Substitutional Pd on the Ti site (PdTi) in rutile TiO2 was studied in HSE06 (remark: further charges may be stable), where its free-to-bound emission linewidth at 300 K (hole capture in charge state -1) equals 0.68 eV.
Within r2SCAN with HSE06 band edges, substitutional Sn on the Bi site (SnBi) in monoclinic perovskite BiScO3 is found to have a free-to-bound emission linewidth at 300 K (hole capture in charge state -1) of 0.60 eV.
Substitutional N on the O site (NO) in bixbyite In2O3 was studied in HSE06, where its free-to-bound emission linewidth at 300 K (hole capture in charge state -1) equals 0.57 eV.
A vacant Ge site (VGe) in tetragonal MgCdGe2As4 (space group I-4) (Wyckoff 2d, x = 0, y = 0.5, z = 0.75) was studied in r2SCAN+rVV10 with HSE06 band edges (remark: further charges may be stable), where its FWHM at 300 K of the luminescence from electron capture by a centre of charge +2 equals 0.36 eV.
Substitutional F on the O site (F_O) in orthorhombic V2O5 (space group Cmcm) (Wyckoff position 8f (0, 0.04, 0.12)) was studied in r2SCAN+rVV10 with HSE06 band edges, where its free-to-bound emission linewidth at 300 K (hole capture in charge state 0) equals 0.47 eV.
Within r2SCAN with HSE06 band edges, Li on Ca's site in SrCa5S6 (space group C2/m) (site 4g at 0 0.33 0) is found to have a FWHM at 300 K of the luminescence from electron capture by a centre of charge 0 of 0.40 eV.
Within r2SCAN with HSE06 band edges, La on Sr's site in SrYF5 (space group C2/c) is found to have a free-to-bound emission linewidth at 300 K (hole capture in charge state 0) of 0.78 eV.
Substitutional K on the Ba site (KBa) in triclinic Ba2P2TeO9 (space group P-1) (Wyck. 2i, x/a = 0.37, y/b = 0.81, z/c = 0.42) was studied in r2SCAN with HSE06 band edges (remark: further charges may be stable), where its FWHM at 300 K of the luminescence from electron capture by a centre of charge 0 equals 0.77 eV.